Relaxed structures from a DFT study of Al on Zr's site next to a vacancy of O in HfZrO4 (Pc); polar orthorhombic phase, Hf and Zr in alternate (001) planes, on the O site with 2 Hf and 2 Zr at a mean 2.19 Å

They can include metastable forms, forms that only their symmetry keeps from distorting, and reference structures, such as a clean host or a free molecule. Many lattices were held, and may come from another functional. Learned potentials proposed many of the starting structures, and made any amorphous part.

A supercell with the defect (1 Al, 24 Hf, 95 O and 23 Zr atoms, net moment 1 μB), relaxed in HSE06:
143
Lattice="-5.2731 -10.1022 5.0861 -5.25 5.0511 -10.1482 5.2808 -5.0511 -10.1641" pbc="T T T"
Zr -0.133 -1.195 -17.762
O -1.407 -4.86 -16.454
O -1.392 0.173 -16.48
O -0.706 -2.2 -15.95
Hf -2.442 -6.223 -15.202
Hf 0.193 -3.868 -15.201
Hf -2.433 -1.179 -15.215
O -3.815 -0.183 -13.961
O -3.807 -5.213 -13.944
O -1.169 -4.873 -13.901
O -1.167 0.185 -13.95
O -4.543 -7.909 -13.431
O -1.912 -7.228 -13.417
O -4.527 -2.867 -13.432
O 0.733 -2.858 -13.415
O -1.899 -2.192 -13.432
Zr -2.771 -8.916 -12.683
Zr -0.127 -6.26 -12.66
Zr -5.408 -6.221 -12.664
Zr -2.765 -3.861 -12.654
Zr 2.516 -3.873 -12.703
Zr -0.141 -1.176 -12.673
Zr -2.78 1.167 -12.666
O -4.034 -10.287 -11.406
O -1.401 -9.935 -11.413
O -4.033 -5.245 -11.364
O 1.251 -5.231 -11.419
O 3.865 -4.871 -11.41
O -4.048 -0.176 -11.405
O -1.404 0.173 -11.376
O -1.382 -4.831 -11.258
O -3.343 -7.911 -10.889
O -5.982 -7.273 -10.896
O -0.711 -7.273 -10.901
O 1.928 -2.852 -10.876
O -3.343 -2.813 -10.925
O -5.953 -2.21 -10.859
O -0.686 -2.185 -10.867
O -3.358 2.209 -10.88
Hf -5.071 -8.929 -10.153
Hf 0.202 -8.938 -10.162
Hf 2.83 -6.242 -10.16
Hf 0.252 -3.849 -10.173
Hf -2.438 -11.277 -10.143
Hf -2.456 -6.25 -10.118
Hf -4.972 -3.847 -10.061
Hf -2.426 -1.234 -10.073
Hf -5.067 1.165 -10.144
O -3.812 -10.25 -8.879
O -1.18 -9.918 -8.892
O 1.436 -5.235 -8.893
O -3.439 -4.95 -8.874
O -6.33 -4.933 -8.87
O 4.077 -4.878 -8.891
O -3.807 -0.177 -8.868
O -1.177 0.114 -8.855
O -6.449 0.172 -8.881
O 0.726 -7.946 -8.369
O -4.493 -7.831 -8.427
O -1.877 -7.189 -8.358
O 3.344 -7.237 -8.36
O -7.172 -2.202 -8.356
O -1.915 -12.276 -8.35
O -7.18 -7.254 -8.331
O 0.701 -2.918 -8.348
O -4.53 -2.848 -8.272
O -1.93 -2.356 -8.329
O -4.552 2.181 -8.347
Zr -0.138 -11.287 -7.615
Zr -2.767 -8.89 -7.612
Zr 2.488 -8.928 -7.617
Zr -0.098 -6.244 -7.617
Zr -8.042 -3.855 -7.583
Zr 2.505 -3.864 -7.61
Zr -0.18 -1.251 -7.578
Zr -5.407 -1.184 -7.58
Zr -2.784 1.184 -7.583
Zr -5.409 -6.27 -7.53
Al -2.937 -3.728 -7.478
O -1.48 -4.799 -6.597
O -4.059 -5.175 -6.375
O -4.028 -10.259 -6.335
O 1.219 -10.272 -6.329
O -1.404 -9.89 -6.334
O -9.319 -5.223 -6.314
O 1.233 -5.217 -6.329
O -6.696 -4.874 -6.312
O -4.061 -0.167 -6.311
O -1.433 0.163 -6.318
O -0.723 -12.293 -5.81
O -3.386 -7.853 -5.847
O 1.901 -7.884 -5.819
O -5.999 -7.261 -5.779
O -0.728 -7.206 -5.796
O -3.344 -2.851 -5.831
O -8.624 -2.84 -5.791
O 1.919 -2.836 -5.822
O -6.001 -2.191 -5.779
O -0.708 -2.174 -5.754
O -3.361 2.203 -5.785
Hf -2.451 -6.147 -5.187
Hf 0.175 -13.967 -5.068
Hf -2.434 -11.256 -5.069
Hf 0.183 -8.898 -5.072
Hf -5.086 -3.868 -5.084
Hf 0.187 -3.859 -5.104
Hf -2.466 -1.197 -5.061
Hf -5.081 -8.95 -5.039
Hf -7.735 -6.226 -5.05
O -1.206 -4.867 -3.907
O -3.814 -10.281 -3.815
O -1.184 -9.923 -3.815
O -9.098 -5.227 -3.795
O -3.829 -5.23 -3.845
O -6.459 -4.875 -3.802
O -3.815 -0.169 -3.801
O -1.173 0.174 -3.798
O -1.928 -12.284 -3.289
O -4.57 -7.934 -3.269
O -7.196 -7.248 -3.271
O -1.931 -7.222 -3.296
O -4.552 -2.857 -3.294
O 0.704 -2.872 -3.294
O -1.933 -2.18 -3.257
Zr -0.164 -6.245 -2.553
Zr -2.79 -3.881 -2.554
Zr -2.775 -8.907 -2.526
Zr -5.42 -6.245 -2.533
Zr -0.145 -1.196 -2.529
O -4.063 -10.288 -1.255
O -1.422 -9.929 -1.252
O -4.047 -5.236 -1.272
O -1.417 -4.879 -1.289
O -3.36 -7.903 -0.723
O -5.998 -7.264 -0.721
O -3.361 -2.856 -0.74
O -0.728 -2.207 -0.721
Hf -2.429 -11.279 0.016
Hf -5.083 -8.937 0.007
Hf -2.435 -6.245 -0.003
O -3.788 -10.264 1.275
O -3.823 -5.249 1.261
O -4.566 -7.92 1.81
